DFT results

formula & space group & case & method & result \\
\hline
CoGe$_4$ & Ccce, no. 68 & - & PBEsol & density of states N(E) averaged over approximately E$_F$ ± 0.4 eV 0.337 states/eV per atom; G$_{Hill}$ 57.80 GPa; Hill Young's modulus E$_H$ 143.8 GPa; highest phonon frequency at q = 0 for the cell used in the calculation 260.6 cm⁻¹; Poisson's ratio (Voigt–Reuss–Hill average) 0.244; polycrystalline longitudinal elastic wave velocity v$_l$ 4.822 km s⁻¹ \\
Y$_2$Hf$_2$GeSi & P4mm, no. 99 & - & SCAN & calculated VBM–CBM gap 0.00 eV \\
ZrNiCuSi$_2$ & I$\bar{4}$m2, no. 119 & - & SevenNet-l3i5 (machine-learned potential) & G$_{Hill}$ 53.80 GPa; Hill Young's modulus E$_H$ 145.2 GPa; elastic tensor component C$_{11}$ 207.6 GPa; elastic tensor component C$_{12}$ 124.5 GPa; elastic tensor component C$_{13}$ 135.3 GPa; elastic tensor component C$_{33}$ 253.8 GPa \\
Rh$_3$Sn & Pm$\bar{3}$m, no. 221 & - & rev-vdW-DF2 & density of states N(E) averaged over approximately E$_F$ ± 0.2 eV 1.087 states/eV per atom; mean magnitude of the group velocity on the Fermi surface 3.150 10⁵ m/s; G$_{Hill}$ 66.16 GPa; Hill Young's modulus E$_H$ 180.0 GPa; elastic tensor component C$_{11}$ 252.5 GPa; elastic tensor component C$_{12}$ 195.5 GPa \\
InB2P2Sb & P3m1 & - & PET-OMat-S (machine-learned potential) & G$_{Hill}$ 53.08 GPa; Hill Young's modulus E$_H$ 131.7 GPa; elastic tensor component C$_{11}$ 140.2 GPa; elastic tensor component C$_{12}$ 38.50 GPa; elastic tensor component C$_{13}$ 52.66 GPa; elastic tensor component C$_{33}$ 211.2 GPa \\
TiGeO$_4$ & I$\bar{4}$m2, no. 119 & -1.2% isotropic strain within the (110) plane & PBEsol+U & volume per atom 11.0 Å^3/atom \\
CdAt$_3$ & C2, no. 5 & - & PBEsol & bulk modulus B$_0$ 7 GPa \\
MgScCo$_4$ & F$\bar{4}$3m, no. 216 & - & r2SCAN & density of states N(E) averaged over approximately E$_F$ ± 0.4 eV 0.867 states/eV per atom; spin polarisation near the Fermi level -56.39 %; highest phonon frequency at q = 0 for the cell used in the calculation 326.4 cm⁻¹; maximum site-projected spin moment 1.734 μ_B \\
MgIn2ZrN4 & I-42m & - & HSE12 & bulk modulus B$_0$ 143 GPa \\
wurtzite GaN & P63mc & +3% shear strain between [0001] and [1-100] & LDA & energy difference ΔE with respect to the unstrained lattice 2.927 meV/atom; tangential stress 2.716 GPa \\
LaIrH6 & R-3m & +2.4% biaxial strain in the (11-20) plane & r2SCAN & volume per atom 9.7 Å^3/atom \\
Cd2HgMg2S5 & R3m & - & MACE-MPA-0 (machine-learned potential) & G$_{Hill}$ 15.27 GPa; Hill Young's modulus E$_H$ 41.66 GPa; elastic tensor component C$_{11}$ 74.50 GPa; elastic tensor component C$_{12}$ 46.04 GPa; elastic tensor component C$_{13}$ 34.28 GPa; elastic tensor component C$_{33}$ 83.30 GPa \\